DFT results

With PBEsol ΔSCF on r²SCAN+rVV10 geometries, we obtain for a surface Si atom (bonded to O and 2 Ge, and to O of the adsorbate; 1.2 Å below the adsorbate-free surface's top heavy atom) beside reacted O3 (split into 3 × O (on Si)) on Si₀.₅Ge₀.₅(100) slab with one Si-bound OH and one Ge-bound H per dimer, alternating between the two sides of the row (surface concentration Γ = 0.82 nm⁻²) (remark: one random arrangement of the alloy; other products may be lower) a Si 2p3/2 binding energy (referenced to the vacuum level of the adsorbate-free surface, calibrated to one measured line) of 105.28 eV and a Si 2p3/2 core-level shift with respect to the substrate line of 1.52 eV.
Calculations on a surface Si atom (bonded to Si and 4 Ti, and to Ta of the adsorbate; 0.1 Å below the adsorbate-free surface's top heavy atom; one of 2 alike) beside reacted TaCl5 (split into Cl4Ta (on Si and Ti) and Cl (on Ti)) on bare C54-TiSi2(001) (coverage 0.64 per nm²) with r²SCAN ΔSCF on r²SCAN+rVV10 geometries (remark: its lab check passed, but had no case like this; the thin slab distorts; the surface is metastable, as it has a lower form; other products may be lower) yield a Si 2p3/2 core-level binding energy (CLBE, Fermi-level reference, aligned to one measured peak) of 99.07 eV, a Si 2p3/2 core-level shift with respect to the substrate line of 0.10 eV, an initial-state contribution to the substrate-referenced silicon 2p3/2 binding-energy shift of 0.06 eV and a final-state (screening) contribution to the Si 2p3/2 binding energy shift from the substrate line of 0.04 eV.